compound, system, method, remark, kB T² d ln k/dT for the reaction from the adsorbed state at 250 °C [eV], "common logarithm of the forward reaction rate coefficient (per second, from the adsorbed state) at 250 °C", log10 of the backward rate constant (s⁻¹) at 250 °C, log10 of the reactive uptake coefficient at 250 °C
amorphous SiO2 surface with an OH density of 4.1 nm⁻², "reaction [C5H9O2]* + Ru(tmm)(CO)3 → [C5H9O2]Ru(tmm)(CO)2* + CO (Ru(tmm)(CO)3 = tricarbonyl(trimethylenemethane)ruthenium) at a full inhibitor layer of pivalic acid (bound by tBuCOOH + OH* → C5H9O2* + H2O; 2.8 per nm²), less one molecule per cell,, 10 Pa gas pressure, 1.45 nm² cell", transition-state theory on rev-vdW-DF2//r²SCAN+rVV10, not checked against measurements; an unconfirmed saddle; one patch of a glass that a learned potential made; the slab has a lower form; with estimated vibrations, 1.75, -4.0, 11.1, -16.5